Calculated properties

K2Mn2O3 in P42/nnm / PBE / largest atomic magnetic moment: 3.19 Bohr magnetons / volume magnetization μ0M: 0.00 T / FM stabilisation energy against the most favourable competing order: -172 meV per magnetic atom
HgF₂ in Pnma, orthorhombic / PBE / volumetric mass density: 8.91 g/cm^3 / decomposition energy (negative if stable): 40 meV atom⁻¹ / cohesive energy Ec: 2.20 eV/atom; vs experiment: HgF2 (Fm-3m): cohesive energy 2.25 eV per atom (heats of formation)
TlInSe₂ in I4̄m2, tetragonal / r²SCAN+rVV10 / volumetric mass density: 6.91 g/cm^3 / decomposition energy (negative if stable): 40 meV atom⁻¹ / cohesive energy Ec: 3.23 eV/atom; vs experiment: TlInSe2 (tetragonal, I4/mcm): density 7.18 g/cm³ (single crystal, 293 K)
NiPdO2 in R-3m / PBEsol / average volume per atom: 10 Å3/atom
Li₃Rh₂Si₂ in I4̄3m, cubic / r2SCAN / magnetization M: 0.0 μB/atom
RaRhO₃ in P6₃/mmc, hexagonal / r2SCAN (remark: the magnetic order is undecided) / largest atomic magnetic moment: 0.23 Bohr magnetons / volume magnetization μ0M: 0.08 T / absolute spin polarisation at the Fermi level: 60 % / FM stabilisation energy against the most favourable competing order: 2 meV per magnetic atom
Mn₄Pt₃CuSb₄ in P4̄3m, cubic / r2SCAN / volumetric mass density: 9.52 g/cm^3 / decomposition energy (negative if stable): -1 meV atom⁻¹ / cohesive energy Ec: 4.16 eV/atom / density of states at the Fermi level: 0.23 per eV per atom
W₂BeB in Amm2, orthorhombic / PBE / magnetization M: 0.0 μB/atom
TlInP₂ in P4̄2₁m, tetragonal / r²SCAN+rVV10 / magnetization M: 0.0 μB/atom
LaCI in C2/m / r²SCAN+rVV10 / formation energy per atom: -1.1 eV/atom
ordered KBa₀.₅Sr₀.₅Sb in P6̄m2, hexagonal / r²SCAN+rVV10 / volumetric mass density: 4.15 g/cm^3 / decomposition energy (negative if stable): 5 meV atom⁻¹ / cohesive energy Ec: 2.94 eV/atom
Eu₂CuS₃ in Cmcm, orthorhombic / PBE / largest atomic magnetic moment: 6.58 Bohr magnetons / volume magnetization μ0M: 1.14 T / absolute spin polarisation at the Fermi level: 100 % / FM stabilisation energy against the most favourable competing order: 22 meV per magnetic atom